Formula & Space group & Case & Functional & Remark & Highest optical phonon frequency at Γ [cm^-1] \\
\hline
FePdAl$_2$ & P4/mmm & with the lattice vectors of FeNiAl$_2$ & EAM (force field) & without LO-TO splitting & 313 \\